DFT results

crystal & space group & system & theory & remark & surface energy [J/m²] & experiment \\
\hline
BaSn & Cmcm & (0 0 1)-oriented surface, 9.4 Å film & PBEsol & doubtful: it includes the strain energy of another functional's geometry & 0.61 & - \\
PbTi3 & P63/mmc & (0001) surface, 7.0 Å film & PBE & doubtful: it includes the strain energy of another functional's geometry & 1.39 & - \\
Ga3NSb2 & I-4m2 & (1 0 0)-oriented surface, 7.8 Å film & PBEsol & - & 0.23 & - \\
Y4AgHg2In & R-3m & (11-20)-oriented surface, 12.9 Å film & PBEsol & - & 1.03 & - \\
PbCl2 & Fm-3m & (110) surface, 7.3 Å film & MACE-MPA-0 (machine-learned potential) & - & 0.19 & - \\
Fe2CoNi2 & I4/mmm & (1 1 0)-oriented surface, 7.0 Å film & r2SCAN & doubtful: it includes the strain energy of another functional's geometry & 2.48 & - \\
ReSi (rhenium monosilicide) & P213 & (0 0 1)-oriented surface, 4.8 Å film & PBEsol & - & 2.22 & - \\
TiNiSi2 & Pmn21 & (1 0 0)-oriented surface, 3.8 Å film & PBEsol & - & 1.69 & - \\
RuB2 & Pmmn & (100) surface, 8.6 Å film & r2SCAN & - & 2.69 & - \\
InAlNSb & P3m1 & (11-20)-oriented surface, 7.8 Å film & PBEsol & - & 0.22 & - \\
HfZrO4 & Cmmm & (010) surface, 10.4 Å film & PBE & - & 1.07 & - \\
Pt2Bi3Sb & R-3 & (0001) surface, 4.0 Å film & r2SCAN & - & 0.43 & - \\
Zintl phase sodium thallide & - & (0 0 1)-oriented surface, 11.2 Å film & WC & doubtful: it includes the strain energy of another functional's geometry & 0.40 & - \\
NaHS (sodium bisulfide) & P21/m & (1 1 0)-oriented surface, 8.7 Å film & PET-OMAD-S+D3(BJ) (machine-learned potential) & - & 0.35 & - \\
TiSe (titanium(II) selenide) & P63/mmc & (10-10)-oriented surface, 11.6 Å film & optB88-vdW & doubtful: it includes the strain energy of another functional's geometry & 1.05 & - \\
CuP2 & P21/c & (001) surface, 10.5 Å film & PBE & - & 1.13 & - \\
B20 NiSi & P213 & (001) surface, 4.5 Å film & MACE-MPA-0 (machine-learned potential) & - & 1.18 & - \\
zincblende gallium(III) phosphide & - & (1 1 0)-oriented surface, 5.8 Å film & MACE-MPA-0+D3(BJ) (machine-learned potential) & - & 1.01 & surface energy = 1.5 J/m² (single crystal, (110) face, indentation bend fracture) \\
MnP-type PtGe & Pnma & (001) surface, 9.1 Å film & LDA & doubtful: it includes the strain energy of another functional's geometry & 1.50 & - \\
α-cristobalite SiO2 & P41212 & (100) surface, 5.1 Å film & PBE+D3 & doubtful: it includes the strain energy of another functional's geometry & 0.74 & SiO2 (phase not stated): mean surface energy = 0.287 J/m² (surface free energy in vacuo) \\
ordered Hg0.25Mg0.75S0.75Se0.25 & P3m1 & (11-20)-oriented surface, 10.3 Å film & PBE & - & 0.40 & - \\
cubic indium(III) nitride & - & (1 1 0)-oriented surface, 10.6 Å film & PBEsol & - & 1.45 & - \\
hcp Ru & P63/mmc & (11-20) surface, 6.8 Å film & PBE & - & 3.38 & - \\
fluorite-type nickel disilicide & - & (1 1 1)-oriented surface, 12.4 Å film & PBE & doubtful: it includes the strain energy of another functional's geometry & 1.02 & - \\